Calculated properties

Task: estimate the MGGAC result for a 2D sheet of HfZrS3Se (C2/m) (5 monolayers) (remark: doubtful).
Answer: ionization potential 6.82 eV

Task: estimate the DFT (r2SCAN) result for substitutional Ni on the Li site (next to 3 Bi) in Li2Ba2SbBi (P-6m2) (1 out of 8).
Answer: lattice constant a 4.895 Å, lattice constant c 9.379 Å, mean distance from the doped site to its 3 nearest neighbours 2.742 Å and change in volume per atom -1.324 %

Task: estimate the DFT-PBEsol result for a (10-10) film of Sc3Ru2Ir (about 8 Å thick ({211} on the underlying cubic axes), with Co for the outermost Ir).
Answer: density of states within about 0.2 eV of the Fermi level 0.810 states/eV per atom, spin polarisation near the Fermi level -18.17 % and largest spin moment on one atom 0.603 μB

Task: estimate the DFT-PBEsol result for Y5Ru4Ni (P4/mmm).
Answer: lowest optical phonon at the zone centre (negative if imaginary) 41.88 cm⁻¹

Q: What does HISS give for the (0001) face of cobalt metal (Co) (P6/mmm) (d_slab = 8.0 Å) (remark: doubtful: the cells may be in different spin or electronic states, so their differences needn't come from the stated change)?
A: The work function is 4.18 eV.
In experiments on Co (P63/mmc), the work function is 5.2 eV (single crystal, (0001) face, angle-resolved photoemission).

Q: What does SevenNet-0 (machine-learned potential) give for Nb2Mn3Al(10-10) (P63/mmc) (d_slab = 12.5 Å)?
A: The surface energy is 2.37 J/m².

Q: What does DFT-PBEsol give for substitutional Si on the Ge site in A15 Cr3Ge (1 out of 8)?
A: The substitution energy is -0.91 eV.

Task: estimate the r2SCAN+SOC result for Sc3Pd2Cu(10-10) (P-3m1) (d_slab = 8.0 Å).
Answer: density of states within about 0.2 eV of the Fermi level 0.729 states/eV per atom